{"compound": "pristine Mo(110)", "system": "reaction AlEt3 → C6H14Al* + H* (by C-H scission; AlEt3 = triethylaluminium) at a full inhibitor layer of aniline (bound by aniline → C6H6N* + ½ H2; 2.6 per nm²), 1.54 nm² periodic slab, gas held at 10 Pa", "method": "transition-state theory on r2SCAN+rVV10", "remark": "not checked against measurements; assumes that the H is carried off; other bonds change too; with estimated vibrations", "log10 of the site-normalised net rate (s⁻¹) at 150 °C, parallel reactions not considered": -14.5, "log10 of the site-normalised net rate (s⁻¹) at 250 °C, parallel reactions not considered": -12.3, "log10 of the site-normalised net rate (s⁻¹) at 350 °C, parallel reactions not considered": -10.7}